Computed values

Crystal & System & Theory & Remark & Result \\
\hline
Co substituting for Si at the coincidence interface of B20 CoSi(001) with N-terminated TiN(111) & one antisite atom per 1.15 nm², matched at 6:15 surface cells, rotated by 0°, TiN strained by 1.5% and -2.4% & PBEsol & not checked against measurements; an idealized interface, with no sites tried inside the TiN; the interface was relaxed in a higher electronic state & minimum segregation energy over all sites, relative to a substitutional site in bulk CoSi (negative if bound) -0.89 eV \\
Al substituting Si at the coincidence heterointerface of B20-structure CoSi(001) with O-terminated α-quartz SiO$_2$(0001) & substituting for Si 1.1 Å from the interface plane, one solute atom per 1.54 nm², matched at 8:7 surface cells, rotated by 0°, SiO2 strained by 2.9% and 1.8% & r2SCAN & not checked against measurements; an idealized interface, with no sites tried inside the SiO2; the partner has distorted; the host has moments that may be an artifact; the interface was relaxed in a higher electronic state & ΔE$_{seg}$ from a substitutional site in bulk CoSi (negative = attractive) -0.54 eV \\
As substituting for Si at the coincidence interface of B20 CoSi(001) with Ta-terminated WC-type TaN(0001) & substituting on the most compressed Si site, one solute atom per 1.54 nm², matched at 8:21 surface cells, rotated by 0°, TaN strained by -0.5% and -1.5% & r2SCAN & not checked against measurements; an idealized interface, with no sites tried inside the TaN; the host has moments that may be an artifact; the interface was relaxed in a higher electronic state & ΔE$_{seg}$ from a substitutional site in bulk CoSi (negative = attractive) -0.10 eV \\
Si substituting for Co at the coincidence interface of B20 CoSi(001) with Ti(0001) & substituting for Co 0.8 Å from the interface plane, one antisite atom per 1.15 nm², matched at 6:15 surface cells, rotated by 0°, Ti strained by 3.4% and -0.5% & r2SCAN & not checked against measurements; an idealized interface, with no sites tried inside the Ti; the partner has distorted; a lower, rearranged form isn't counted; may not be fully relaxed; the host has moments that may be an artifact; the interface was relaxed in a higher electronic state; the antisite atom relaxes over 1 Å off that site & ΔE$_{seg}$ from a substitutional site in bulk CoSi (negative = attractive) -2.10 eV \\